Crystal	System	Theory	d$_{NN}$(Pt–S) at q = 0 [Å]	Platinum displacement from the lattice site in the 0 charge state [Å]	d$_{NN}$(Pt–S) at q = -1 [Å]	Platinum displacement from the lattice site in the -1 charge state [Å]	d$_{NN}$(Pt–S) at q = -2 [Å]	Platinum displacement from the lattice site in the -2 charge state [Å]
CdI2-type hafnium disulfide	Pt-on-Hf substitution (PtHf)	r2SCAN+rVV10	2.43	0.00	2.42	0.00	2.40	0.07